Calculated properties

## amorphous InGaZnO₄ quenched at 270 K/ps, O atom (bonded to 1 In, 1 Ga and 1 Zn; 3.56 Å from the defect) at an O vacancy (charge +2; the missing O was bonded to 1 In, 1 Ga and 1 Zn; nearest metals Zn at 2.0 Å, In at 2.3 Å, Ga at 2.5 Å, Zn at 3.1 Å and In at 3.3 Å)
LAK on r²SCAN geometries results
remark: such values missed their lab check; a learned potential made the glass
¹⁷O C_Q: 4.22 MHz